DFT results

compound  system  method  remark  result
Ge(100)-(2×1), with one OH and one H on each dimer, and every OH on the same side of the row  C atom (in CHO; bonded to H and O, and to O of the surface) of reacted CO (turned into CHO2 (with OH from the slab, on Ge)), coverage 0.78 per nm²  r2SCAN on r2SCAN+rVV10 geometries  other products may be lower; less sure, as electrons probably drifted into a level that the hole pulls down  Bader charge of C (with the core hole, counting its charge) 0.45 e; adsorbate's gain of Bader electrons with the core hole (which overstates the charge transfer) 1.24
pristine CoSi₂(111) terminated by a complete Si–Co–Si triple layer  C atom (bonded to H and 2 C; one of 3 alike) of intact adsorbed NiCp2, at a coverage of 0.91/nm²  r2SCAN on r2SCAN+rVV10 geometries  partly dissociated, with a bond stretched by over 18%  Bader charge of C (ground state) -0.04 e; Bader charge of C (with the core hole, counting its charge) -1.23 e; adsorbate's gain of Bader electrons with the core hole (which overstates the charge transfer) 0.86; range of the initial-state C 1s shifts over the like atoms (highest less lowest) 0.41 eV
hydroxylated monoclinic HfO2(-111), with 2.3 terminal OH and 2.3 bridging OH per nm²  C atom (in C9H16HfN2; bonded to H, 2 C and Hf; one of 5 alike) of the adsorbed product of the step O-Hf(C5H5)(NMe2)2* + O → O-Hf(C5H5)(NMe2)(NMeCH2)* + OH (earlier: HfCp(NMe2)3 binds at O-H and loses NMe2 as HNMe2), coverage 0.76 per nm²  r2SCAN on r2SCAN+rVV10 geometries  the product may have lower forms  Bader charge of C (ground state) -0.20 e; Bader charge of C (with the core hole, counting its charge) -1.29 e; adsorbate's gain of Bader electrons with the core hole (which overstates the charge transfer) 0.18; range of the initial-state C 1s shifts over the like atoms (highest less lowest) 0.11 eV
bare Mo(110) slab  C atom (bonded to 3 H and Al) of intact adsorbed AlMeCl2, at a coverage of 0.89/nm²  r2SCAN on r2SCAN+rVV10 geometries  at best metastable, as a reacted form is lower  Bader charge of C (ground state) -0.72 e
OH-terminated amorphous Al₂O₃ (7.2 OH nm⁻²)  C atom (bonded to 2 H and 2 C; C-C 1.53 to 1.54 Å) of intact adsorbed BuPO3H2, at a coverage of 0.45/nm²  r2SCAN on r2SCAN+rVV10 geometries  one small patch, and a learned potential made the glass; the surface is metastable, as it has a lower form  Bader charge of C (ground state) 0.11 e; Bader charge of C (with the core hole, counting its charge) -1.03 e; adsorbate's gain of Bader electrons with the core hole (which overstates the charge transfer) 0.09
bare TiN(100)  C atom (in C4H10N; bonded to 3 H and C; one of 2 alike) of the adsorbed product of the step SiH2(NEt2)2 → SiH2(NEt2)* + NEt2*, coverage 0.86 per nm²  r2SCAN on r2SCAN+rVV10 geometries  the program warned about the relaxation's electronic state; the product may have lower forms  Bader charge of C (ground state) 0.07 e; range of the initial-state C 1s shifts over the like atoms (highest less lowest) 0.09 eV
Ru(0001)-(1×1)-H with H in all fcc hollows  C atom (bonded to 3 H and N) of intact adsorbed MeNH2, at a coverage of 0.99/nm²  r2SCAN on r2SCAN+rVV10 geometries  -  Bader charge of C (ground state) 0.34 e; Bader charge of C (with the core hole, counting its charge) -0.80 e; adsorbate's gain of Bader electrons with the core hole (which overstates the charge transfer) 0.33
bare Co(0001)  C atom (in CH3Al; bonded to 3 H and Al) of reacted AlHMe2 (split into CH3Al (on Co), H (on Co) and CH3 (on Co)), coverage 1.19 per nm²  r2SCAN on r2SCAN+rVV10 geometries  other products may be lower; the hole is probably overscreened in this small cell  Bader charge of C (with the core hole, counting its charge) -1.35 e; adsorbate's gain of Bader electrons with the core hole (which overstates the charge transfer) 0.85
dimerized (100) surface of Si₀.₅Ge₀.₅ with (2×1) periodicity and one chlorine atom adsorbed on each dimer atom  C atom (in C5H5; bonded to 2 C, and to Si of the surface) of reacted MgCp2 (turned into C10H10ClMg (with Cl from the slab, on Cl and Si)), at a coverage of 0.82/nm²  r2SCAN on r2SCAN+rVV10 geometries  one random arrangement of the alloy; other products may be lower  Bader charge of C (ground state) -0.68 e
Si(100)-(2×1), with one H on each dimer atom  C atom (in C5HCuF6O2; bonded to O and 2 C; one of 2 alike) of the adsorbed product of the step Si-H* + Cu(hfac)2 → Si-Cu(hfac)* + Hhfac, coverage 0.85 per nm²  r2SCAN on r2SCAN+rVV10 geometries  the product may have lower forms  Bader charge of C (ground state) 0.90 e; range of the initial-state C 1s shifts over the like atoms (highest less lowest) 0.09 eV
bare Cu(111) slab  C atom (in C5O5W; bonded to O and W; one of 3 alike) of the adsorbed product of the step W(CO)6 → W(CO)5* + CO*, at a coverage of 1.14/nm²  r2SCAN on r2SCAN+rVV10 geometries  the product may have lower forms  Bader charge of C (ground state) 0.81 e; Bader charge of C (with the core hole, counting its charge) 0.17 e; adsorbate's gain of Bader electrons with the core hole (which overstates the charge transfer) 0.89
hydroxylated m-ZrO₂(001) slab with 7.5 bridge-bonded OH per nm² of surface  C atom (in C7H11HfN; bonded to 3 H and N; one of 2 alike) of the adsorbed product of the step O-H* + O-Hf(C5H5)(NMe2)2* → (O)2Hf(C5H5)(NMe2)* + HNMe2 (earlier: HfCp(NMe2)3 binds at O-H and loses NMe2 as HNMe2), at a coverage of 0.93/nm²  r2SCAN on r2SCAN+rVV10 geometries  the product may have lower forms  Bader charge of C (ground state) 0.32 e; Bader charge of C (with the core hole, counting its charge) -0.80 e; adsorbate's gain of Bader electrons with the core hole (which overstates the charge transfer) 0.17; range of the initial-state C 1s shifts over the like atoms (highest less lowest) 0.20 eV
hydroxylated β-Ga2O3(010), with 5.8 terminal OH and 5.8 bridging OH per nm²  C atom (in C4H10Ga; bonded to 3 H and C; C-C 1.54 Å) of the adsorbed product of the step O-H* + GaEt3 → O-GaEt2* + C2H6, coverage 0.73 per nm²  r2SCAN on r2SCAN+rVV10 geometries  the product may have lower forms  Bader charge of C (ground state) 0.02 e; Bader charge of C (with the core hole, counting its charge) -1.07 e; adsorbate's gain of Bader electrons with the core hole (which overstates the charge transfer) 0.12
pristine (0001) facet of β-phase Si₃N₄  C atom (bonded to 3 H and N; C-N 1.49 Å; one of 6 alike) of intact adsorbed Ti(NMe2)4, at a coverage of 0.67/nm²  r2SCAN on r2SCAN+rVV10 geometries  the surface is metastable, as it has a lower form; at best metastable, as a reacted form is lower  Bader charge of C (ground state) 0.14 e; Bader charge of C (with the core hole, counting its charge) -0.87 e; adsorbate's gain of Bader electrons with the core hole (which overstates the charge transfer) 0.19; range of the initial-state C 1s shifts over the like atoms (highest less lowest) 0.70 eV
clean a-InGaZnO₄ slab  C atom (bonded to H and 2 C; one of 3 alike) of adsorbed InCp (with a ligand detached from its metal), at a coverage of 0.86/nm²  r2SCAN on r2SCAN+rVV10 geometries  one small patch, and a learned potential made the glass; partly dissociated, with a bond stretched by over 18%  Bader charge of C (ground state) -0.10 e; Bader charge of C (with the core hole, counting its charge) -1.24 e; adsorbate's gain of Bader electrons with the core hole (which overstates the charge transfer) 0.24; range of the initial-state C 1s shifts over the like atoms (highest less lowest) 0.24 eV
fluorinated hexagonal (wurtzite) ZnO(10-10) with a surface F density of 11.9 nm⁻²  C atom (bonded to 2 H, O and C) of intact adsorbed EtOH, at a coverage of 0.75/nm²  r2SCAN on r2SCAN+rVV10 geometries  the surface is metastable, as it has a lower form  Bader charge of C (ground state) 0.40 e; Bader charge of C (with the core hole, counting its charge) -0.59 e; adsorbate's gain of Bader electrons with the core hole (which overstates the charge transfer) 0.13
clean (11-20) surface of the 4H polytype of SiC  C atom (in CH3In; bonded to 3 H and In) of reacted InMe3 (split into CH3In (on C and Si), CH3 (on Si) and CH3 (on C)), at a coverage of 0.93/nm²  r2SCAN on r2SCAN+rVV10 geometries  other products may be lower  Bader charge of C (ground state) -0.37 e; Bader charge of C (with the core hole, counting its charge) -1.20 e; adsorbate's gain of Bader electrons with the core hole (which overstates the charge transfer) 0.43
(111) facet of In₂O₃ in the bixbyite structure, hydroxylated to 3.4 bridging OH per nm²  C atom (in C4H13N2Si; bonded to 3 H and N; one of 4 alike) of the adsorbed product of the step O-H* + SiH(NMe2)3 → O-SiH(NMe2)2* + HNMe2, at a coverage of 0.56/nm²  r2SCAN on r2SCAN+rVV10 geometries  the product may have lower forms  Bader charge of C (ground state) 0.27 e; Bader charge of C (with the core hole, counting its charge) -0.80 e; adsorbate's gain of Bader electrons with the core hole (which overstates the charge transfer) 0.16; range of the initial-state C 1s shifts over the like atoms (highest less lowest) 0.55 eV
bare W(110) slab  C atom (in CO; bonded to O, and to 4 W of the surface) of the adsorbed product of the step Co(C5H5)(CO)* → Co(C5H5)* + CO* (earlier: CoCp(CO)2 dissociates at its bond to CO), at a coverage of 0.88/nm²  r2SCAN on r2SCAN+rVV10 geometries  the product may have lower forms  Bader charge of C (ground state) 0.05 e; Bader charge of C (with the core hole, counting its charge) -0.55 e; adsorbate's gain of Bader electrons with the core hole (which overstates the charge transfer) 1.09
bare α-quartz SiO2(0001), closed by siloxane bridges  C atom (bonded to 3 H and Al; one of 2 alike) of intact adsorbed AlMe2(OiPr), coverage 0.70 per nm²  r2SCAN on r2SCAN+rVV10 geometries  -  Bader charge of C (ground state) -0.74 e; Bader charge of C (with the core hole, counting its charge) -1.39 e; adsorbate's gain of Bader electrons with the core hole (which overstates the charge transfer) 0.06